DFT results

With LDA on r2SCAN+rVV10 geometries, we obtain for a Pca2_1 ZrO2 (100) slab in vacuum (6 cation layers) (1×2 surface cell, polar axis c, bare, 1 Nb and 1 N replacing Zr and O respectively per 51 Å² cell, dopants one cation layer beneath the surface) (remark: the same calculation in r2SCAN+rVV10 missed its lab check; the doped film is only metastable with the dopants in the middle) a segregation energy from the film center, negative if favorable of -0.156 eV per Nb.
Calculations on a substrate-free HfO2 film 6 cation layers thick, cut parallel to the (001) plane of the monoclinic P21/c crystal (Nb,N co-doped 2×1 cell, 1 Nb on Hf and 1 N on O per 53 Å² cell, bare, dopants in the second cation layer) with one-shot HSE06 on r2SCAN+rVV10 orbitals and geometries (remark: the same calculation in r2SCAN+rVV10 missed its lab check) yield a segregation energy from the film center, negative if favorable of -0.113 eV per Nb.